Calculated properties

orthorhombic SiP (silicon phosphide) (Pnnm, No. 58) by r²SCAN0 -> E_onset (α = 10 μm⁻¹) 2.952 eV, reflectance at 589 nm 29.17 %, refractive index n (λ = 589 nm) 3.349, extinction coefficient k at 589 nm 0.000, refractive index n (λ = 193 nm) 2.744, extinction coefficient k at 193 nm 2.746
monoclinic Zn4Sb3PI4 (Cm, No. 8) by r²SCAN+D3(BJ) -> E_onset (α = 10 μm⁻¹) 2.356 eV, reflectance at 589 nm 27.76 %, refractive index n (λ = 589 nm) 3.211, extinction coefficient k at 589 nm 0.215, refractive index n (λ = 193 nm) 1.315, extinction coefficient k at 193 nm 1.755
rhombohedral Ir4As4TeSe3 (R3, No. 146) by r2SCAN meta-GGA -> E_onset (α = 10 μm⁻¹) 2.115 eV, reflectance at 589 nm 46.02 %, refractive index n (λ = 589 nm) 5.179, extinction coefficient k at 589 nm 0.445, refractive index n (λ = 193 nm) 1.785, extinction coefficient k at 193 nm 2.404
NaAgF2 (P63/mmc) by N12 -> E_onset (α = 10 μm⁻¹) 4.400 eV, reflectance at 589 nm 6.455 %, refractive index n (λ = 589 nm) 1.681, extinction coefficient k at 589 nm 0.001, refractive index n (λ = 193 nm) 1.613, extinction coefficient k at 193 nm 0.546
monoclinic Li2Ga2SeS3 (C2, No. 5) by r2SCAN meta-GGA -> E_onset (α = 10 μm⁻¹) 3.955 eV, reflectance at 589 nm 16.75 %, refractive index n (λ = 589 nm) 2.386, extinction coefficient k at 589 nm 0.000, refractive index n (λ = 193 nm) 2.434, extinction coefficient k at 193 nm 1.578
SrGaNbO5 (C2/c) by r2SCAN meta-GGA -> E_onset (α = 10 μm⁻¹) 4.231 eV, reflectance at 589 nm 13.27 %, refractive index n (λ = 589 nm) 2.146, extinction coefficient k at 589 nm 0.000, refractive index n (λ = 193 nm) 1.690, extinction coefficient k at 193 nm 0.806
tetragonal FeIn3 (P4_2/mnm, No. 136) by DFT (PBEsol) -> E_onset (α = 10 μm⁻¹) 0.610 eV, reflectance at 589 nm 52.36 %, refractive index n (λ = 589 nm) 5.381, refractive index n (λ = 193 nm) 0.545, extinction coefficient k at 193 nm 2.310
InSiO3 (P-31m) by HSE06 hybrid DFT -> E_onset (α = 10 μm⁻¹) 4.816 eV, reflectance at 589 nm 7.830 %, refractive index n (λ = 589 nm) 1.777, extinction coefficient k at 589 nm 0.000, refractive index n (λ = 193 nm) 1.930, extinction coefficient k at 193 nm 0.360